Calculated properties

The (100) surface of FeCoPt4Ni2 (I4/mmm) (7.6 Å film) was studied in EAM (force field), where its surface formation energy equals 2.55 J/m^2.
NbFeGe (100) (No. 62) (12.5 Å slab) was studied in DFT (PBEsol), where its surface formation energy equals 2.83 J/m^2.
The (010) surface of InSn5 (Cmmm) (7.2 Å film) was studied in PET-OMat-S (machine-learned potential), where its surface formation energy equals 0.31 J/m^2.
PdAgF₄ (001) (No. 14) (11.2 Å slab) was studied in DFT (PBEsol), where its surface formation energy equals 0.29 J/m^2.
Within r2SCAN meta-GGA, the (110) surface of LuPo (Fm-3m) (10.9 Å film) is found to have a surface formation energy of 0.55 J/m^2.
La₂Rh₃Ge (10-10) (No. 194) (9.7 Å slab) was studied in rev-vdW-DF2 (remark: doubtful: it includes the strain energy of another functional's geometry), where its surface formation energy equals 1.42 J/m^2.
The (010) surface of KBr3 (P-1) (12.3 Å film) was studied in PET-OMat-S+D3(BJ) (machine-learned potential), where its surface formation energy equals 0.14 J/m^2.
Within SevenNet-0 (machine-learned potential), the (110) surface of MgYHgTl (F-43m) (12.7 Å film) is found to have a surface formation energy of 0.50 J/m^2.
Within N12, ordered Hg₀.₇₅Zn₀.₂₅Te (11-20) (No. 160) (11.3 Å slab) (remark: doubtful: it includes the strain energy of another functional's geometry) is found to have a surface formation energy of 0.08 J/m^2.
Mg₅Y (101) (No. 123) (16.7 Å slab) was studied in r2SCAN meta-GGA, where its surface formation energy equals 0.96 J/m^2.
Within r2SCAN meta-GGA, WV₂O₆ (001) (No. 136) (4.3 Å slab) (remark: doubtful: it includes the strain energy of another functional's geometry) is found to have a surface formation energy of 1.68 J/m^2.
BaCaPb (101) (No. 129) (8.9 Å slab) was studied in DFT-LDA, where its surface formation energy equals 0.85 J/m^2.
Within MACE-MPA-0 (machine-learned potential), Li₃CuCl₄ (11-20) (No. 160) (7.6 Å slab) is found to have a surface formation energy of 0.17 J/m^2.
AgTeI (010) (No. 12) (10.5 Å slab) was studied in HISS+SOC (remark: doubtful: it includes the strain energy of another functional's geometry), where its surface formation energy equals 0.37 J/m^2.
Within r2SCAN meta-GGA, Ag₂GaBS₄ (100) (No. 82) (13.7 Å slab) is found to have a surface formation energy of 0.73 J/m^2.
Within r2SCAN meta-GGA, the (110) surface of Mn4FePtNi4 (P4mm) (6.1 Å film) is found to have a surface formation energy of 2.03 J/m^2.
Within DFT (PBEsol), MgAlB₄ (11-20) (No. 191) (6.1 Å slab) is found to have a surface formation energy of 2.68 J/m^2.
Y₂CoAl (110) (No. 123) (9.6 Å slab) was studied in HSE06 hybrid DFT (remark: doubtful: it includes the strain energy of another functional's geometry), where its surface formation energy equals 1.31 J/m^2.
Within PET-OMat-S (machine-learned potential), the (111) facet of Cs₂UBr₆ (cesium hexabromouranate(IV)) (No. 225) (19.1 Å slab) is found to have a surface formation energy of 0.03 J/m^2.
Ir₂Rh (001) (No. 141) (5.7 Å slab) was studied in PET-MAD-S 1.6 (machine-learned potential), where its surface formation energy equals 2.78 J/m^2.
The (001) surface of InBr2 (Pnna) (15.5 Å film) was studied in r²SCAN+SOC (remark: doubtful: it includes the strain energy of another functional's geometry), where its surface formation energy equals 0.05 J/m^2.
Within DFT (PBEsol), CsCo₂P₂ (100) (No. 139) (5.5 Å slab) is found to have a surface formation energy of 1.20 J/m^2.
Within HSE06 hybrid DFT, Ca₂LaRh (110) (No. 63) (11.2 Å slab) (remark: doubtful: it includes the strain energy of another functional's geometry) is found to have a surface formation energy of 0.77 J/m^2.
Ni₆In₂N (111) (No. 225) (4.3 Å slab) was studied in DFT (PBEsol), where its surface formation energy equals 1.47 J/m^2.
The (010) surface of BiAsS3 (Pnma) (3.8 Å film) was studied in r2SCAN meta-GGA (remark: doubtful: it includes the strain energy of another functional's geometry), where its surface formation energy equals 0.07 J/m^2.
Within vdW-DF3-opt2, IrPt (100) (No. 129) (6.8 Å slab) (remark: doubtful: it includes the strain energy of another functional's geometry) is found to have a surface formation energy of 2.78 J/m^2.
Within DFT (PBEsol), Sc₅As₄Se (110) (No. 87) (12.1 Å slab) is found to have a surface formation energy of 1.26 J/m^2.
Within r²SCAN+SOC, Pt₄In (100) (No. 87) (9.4 Å slab) (remark: doubtful: it includes the strain energy of another functional's geometry) is found to have a surface formation energy of 1.68 J/m^2.
Zr₂N₂O (110) (No. 12) (11.7 Å slab) was studied in vdW-DF2 (remark: doubtful: it includes the strain energy of another functional's geometry), where its surface formation energy equals 1.77 J/m^2.
Within DFT (PBEsol), PdAg₃ (0001) (No. 194) (11.6 Å slab) is found to have a surface formation energy of 1.13 J/m^2.
The (101) surface of HfPdZn4 (P4/mmm) (11.5 Å film) was studied in DFT (PBEsol), where its surface formation energy equals 1.65 J/m^2.
Within EAM (force field), the (101) surface of B11 TiAg (P4/nmm) (8.1 Å film) is found to have a surface formation energy of 1.26 J/m^2.